DFT results

Task: estimate the r2SCAN+rVV10 result for a single Au atom adsorbed on the Cu(110) surface at a biaxial tensile strain of 3% (remark: not checked against measurements).
Answer: lowest-barrier direction's hop activation energy 0.376 eV, adatom migration barrier for hopping in the second most favorable direction 1.183 eV and activation energy for adatom exchange with a surface atom 0.409 eV

Task: estimate the HSE06 ΔSCF on r2SCAN+rVV10 geometries result for a C atom (bonded to 2 H, N and C; one of 2 alike) of intact adsorbed SiH3(NEt2) on OH-terminated m-HfO₂(1̄11) (terminal OH: 2.3 nm⁻², bridging OH: 2.3 nm⁻²) (coverage = 0.76/nm2) (remark: its lab check passed, but had no case like this).
Answer: C 1s core-level binding energy (CLBE, from the surface's pre-adsorption vacuum level, aligned to one measured peak) 289.86 eV